PET-OMat-S (machine-learned potential) predicts that Zn₃FeLu₄ (P4/mmm) has a formation energy of -0.26 eV per atom.